Calculated properties

As6MoSn3 (Cmmm) | r2SCAN+rVV10 | calculated energy gap 0.0 eV
MoNbO6Sr2 (I4/m) | r2SCAN meta-GGA | calculated energy gap 0.9 eV